{"formula": "LiSc2TaO6", "sg": "R3", "xc": "G0W0+BSE", "binding energy of the lowest direct exciton [eV]": 1.135, "energy of the lowest bright exciton [eV]": 5.296, "refractive index at 589 nm with excitons": 2.111}
{"formula": "Ba3MgTa2O9", "sg": "P-3m1", "xc": "G0W0+BSE", "binding energy of the lowest direct exciton [eV]": 0.682, "refractive index at 589 nm with excitons": 2.162}
{"formula": "palmierite-type Ba3Nb2O8", "case": "under biaxial strain of -1.6% in the (0001) plane", "xc": "HSE06+BSE", "binding energy of the lowest direct exciton [eV]": 1.238, "energy of the lowest bright exciton [eV]": 5.125, "refractive index at 589 nm with excitons": 2.006}
{"formula": "h-BN", "sg": "P63/mmc", "case": "under biaxial strain of -2.4% in the (0001) plane", "xc": "HSE06+BSE", "binding energy of the lowest direct exciton [eV]": 0.823, "energy of the lowest bright exciton [eV]": 5.391, "refractive index at 589 nm with excitons": 2.157, "lab value": "unstrained BN (3-coordinated, P63/mmc): refractive index 1.952 (at 589 nm, mean over crystal directions); unstrained BN (hexagonal, P63/mmc): exciton binding energy 150 meV, or 0.15 eV (approximate)"}
{"formula": "Mg2TiO4", "sg": "P-3m1", "xc": "HSE06+BSE", "binding energy of the lowest direct exciton [eV]": 1.917, "energy of the lowest bright exciton [eV]": 4.131, "refractive index at 589 nm with excitons": 1.919, "lab value": "Mg2TiO4 (cubic, Fd-3m): refractive index 1.959 (at 589 nm)"}